{"formula": "CH3CH2OH(ad) → CH3CH2O(ad) + H(ad) on EtCp/Ru(0001) (EtCp precoverage 1.9 × 10¹⁴ cm⁻²)", "case": "1.59 nm² cell", "xc": "RPBE//rev-vdW-DF2", "remark": "it binds differently on the clean surface; the clean surface's cell may differ in width", "energy of the transition state less that on the clean surface, both relative to the gas [eV]": 0.20}